r²SCAN predicts that aluminum nitride (#225) (ε_biax = -3.6% in the (001) plane, all other strains zero) has a static dielectric constant of 14.9. When unstrained AlN (hexagonal, P63mc) is measured, the static permittivity is 8.5.